DFT results

We ran DFT-LDA on AlBNAs (space group P3m1) (remark: without LO-TO splitting) and found that its highest phonon wavenumber at q = 0 (without LO–TO splitting) is 1134 cm⁻¹.
When In2GaAlAs4 (space group Pmm2) (+3.6% biaxial strain in the (010) plane) is calculated with DFT (PBEsol), the distance from gallium to the furthest atom in its first coordination sphere is 2.550 angstrom and the (010) out-of-plane strain is -2.043 %.
When Ba2HfPbO6 (space group I4/m) is calculated with optB88-vdW, the m_e* is 0.36 m_e.
When 3C-SiC (space group F-43m) (+1.5% uniaxial strain along [110]) is calculated with DFT (PBE), the static dielectric constant is 10. In experiments on unstrained SiC (3C, F-43m), the static permittivity is 10.
We ran DFT (PBE) on RbAu3S2 (space group C2/m) and found that its formation enthalpy is -0.3 eV/atom.
When FeCoB2 (space group I-4m2) is calculated with DFT (PBEsol), the mean atomic volume is 8 Å³ per atom.
We ran SCAN on RbLiO (space group P63/mmc) and found that its formation enthalpy is -1.5 eV/atom.
When MoMnZnAl9 (space group P-6m2) is calculated with SevenNet-0 (machine-learned potential), the mean atomic volume is 16 Å³ per atom.